TiVF6 (titanium vanadium fluoride) [R-3] by r2SCAN+U → ρ 3.19 g/cm3
RbMnCl3 (rubidium manganese trichloride) [Pm-3m] by DFT-r2SCAN → ρ 3.22 g/cm3, ΔE vs. competing phases -10 meV/atom, energy of cohesion 3.50 eV/atom [expt.: RbMnCl3 (hexagonal, hexagonal BaTiO3 type, P63/mmc): density 3.1 g/cm³ (immersion)]
RbOH·2H2O [P4mm] by r2SCAN+rVV10 → ρ 2.69 g/cm3, ΔE vs. competing phases -16 meV/atom, energy of cohesion 3.60 eV/atom
intermetallic Gd3Ni2 [C2/m] by DFT-r2SCAN → ρ 8.49 g/cm3, ΔE vs. competing phases -5 meV/atom, energy of cohesion 4.53 eV/atom, electronic density of states at the Fermi level N(EF) 0.84 per eV per atom
KSi2BS6 [P1] by DFT-r2SCAN → ρ 2.36 g/cm3, ΔE vs. competing phases 5 meV/atom, energy of cohesion 4.27 eV/atom
β-GaO(OH) [Pmn21] by r2SCAN+rVV10 → ρ 5.47 g/cm3, ΔE vs. competing phases 10 meV/atom, energy of cohesion 4.54 eV/atom [expt.: GaO(OH) (orthorhombic, Pnma): density 5.23 g/cm³ (298 K)]
cubic double perovskite Ba2YIrO6 by DFT-r2SCAN → ρ 7.42 g/cm3, energy of cohesion 5.87 eV/atom, electronic density of states at the Fermi level N(EF) 0.301 per eV per atom
PtSi2As2 [P21] by r2SCAN+rVV10 → ρ 7.29 g/cm3, energy of cohesion 4.71 eV/atom, electronic density of states at the Fermi level N(EF) 0.142 per eV per atom
NaLuMgSe3 [R3m] by r2SCAN+rVV10 → ρ 5.12 g/cm3, ΔE vs. competing phases 29 meV/atom, energy of cohesion 4.36 eV/atom
BaNiMn2O6 [C2/m] by DFT-PBE → ρ 4.89 g/cm3, ΔE vs. competing phases 11 meV/atom, energy of cohesion 5.15 eV/atom
TmNi2B2C [I4/mmm] by DFT-PBE → ρ 8.28 g/cm3, ΔE vs. competing phases -28 meV/atom, electronic density of states at the Fermi level N(EF) 0.58 per eV per atom
LiGePS [Pca21] by DFT-r2SCAN → ρ 2.90 g/cm3, ΔE vs. competing phases 18 meV/atom, energy of cohesion 3.62 eV/atom
intermetallic SrRh3Zn2 [P6/mmm] by DFT-r2SCAN → ρ 8.39 g/cm3, energy of cohesion 3.90 eV/atom, electronic density of states at the Fermi level N(EF) 0.81 per eV per atom
LiScZrO4 (lithium scandium zirconium oxide) [P2/c] by DFT-r2SCAN → ρ 4.01 g/cm3, ΔE vs. competing phases 23 meV/atom, energy of cohesion 6.67 eV/atom
W4Co3B2 (tungsten cobalt boride) [Cmmm] by DFT-r2SCAN → ρ 14.55 g/cm3, ΔE vs. competing phases 195 meV/atom, energy of cohesion 6.54 eV/atom, electronic density of states at the Fermi level N(EF) 0.52 per eV per atom
Lu3S4 [Cmmm] by DFT-r2SCAN → ρ 7.01 g/cm3, energy of cohesion 5.82 eV/atom, electronic density of states at the Fermi level N(EF) 0.208 per eV per atom
intermetallic Y3RuAl5 [P-62m] by DFT-r2SCAN → ρ 4.52 g/cm3, energy of cohesion 4.65 eV/atom, electronic density of states at the Fermi level N(EF) 0.479 per eV per atom
Cs2Ag2SnS4 [Fddd] by DFT-PBE → ρ 4.10 g/cm3, ΔE vs. competing phases -14 meV/atom, energy of cohesion 3.14 eV/atom [expt.: Cs2Ag2SnS4 (orthorhombic): density 4.796 g/cm³ (calculated from X-ray cell)]
CaGd2Se4 [Fd-3m] by DFT-r2SCAN → ρ 5.07 g/cm3, energy of cohesion 5.03 eV/atom
CoSbAs [P21/c] by DFT-r2SCAN → ρ 8.05 g/cm3, ΔE vs. competing phases -11 meV/atom, energy of cohesion 3.59 eV/atom
Cs2TlAgF6 (cesium thallium silver fluoride) [Fm-3m] by DFT-r2SCAN → ρ 5.98 g/cm3, ΔE vs. competing phases -25 meV/atom, energy of cohesion 3.48 eV/atom
TlCuTiF7 [P21] by r2SCAN+U → ρ 5.31 g/cm3, ΔE vs. competing phases 29 meV/atom
Cs2CaYbF6 (cesium calcium ytterbium fluoride) [Fm-3m] by DFT-PBE → ρ 4.98 g/cm3, ΔE vs. competing phases 1 meV/atom, energy of cohesion 4.57 eV/atom, electronic density of states at the Fermi level N(EF) 0.22 per eV per atom
Na3CuTe2 (sodium copper telluride) [Ibam] by DFT-r2SCAN → ρ 3.86 g/cm3, ΔE vs. competing phases 121 meV/atom, energy of cohesion 2.69 eV/atom
ScZr2Si3 [P21/m] by DFT-PBE → ρ 4.83 g/cm3, ΔE vs. competing phases 11 meV/atom, energy of cohesion 5.93 eV/atom, electronic density of states at the Fermi level N(EF) 0.48 per eV per atom
Ba2ClF3 [P4/nmm] by DFT-PBEsol → ρ 4.86 g/cm3
TiWC2 (titanium tungsten carbide) [R3m] by DFT-r2SCAN → ρ 10.43 g/cm3, ΔE vs. competing phases 9 meV/atom, energy of cohesion 7.57 eV/atom, electronic density of states at the Fermi level N(EF) 0.09 per eV per atom
Ba2Fe2O5 (dibarium ferrite) [C2] by r2SCAN+rVV10 → ρ 5.44 g/cm3, ΔE vs. competing phases 28 meV/atom, energy of cohesion 5.54 eV/atom
Na3Mn2OsH9 (sodium manganese osmium hydride) [R32] by r2SCAN+rVV10 → ρ 3.75 g/cm3, energy of cohesion 2.87 eV/atom
FeCrO(PO4) [C2/c] by r2SCAN+U → ρ 4.12 g/cm3, ΔE vs. competing phases 12 meV/atom
B2O3 (boron trioxide) [Fdd2] by DFT-r2SCAN → ρ 2.15 g/cm3, ΔE vs. competing phases 36 meV/atom, energy of cohesion 6.69 eV/atom [expt.: B2O3 (amorphous): density 1.8 g/cm³; B2O3 (phase not stated): cohesive energy 6.467 eV per atom (heats of formation)]
S2O7I3Cl3 [P1] by r2SCAN+D4 → ρ 3.22 g/cm3